BeHg6Te7 (R3), point defect Cu(i)[0], 28-atom cell
functional: HSE06
calculated maximum gap around the Fermi energy: 0.294 eV
calculated HOMO-LUMO energy gap ΔEHL: 0.000 eV

Sr2PbO4-type Cd2SnO4, point defect Sc(Sn), 1 in 4
functional: LDA
calculated maximum gap around the Fermi energy: 0.819 eV
calculated HOMO-LUMO energy gap ΔEHL: 0.000 eV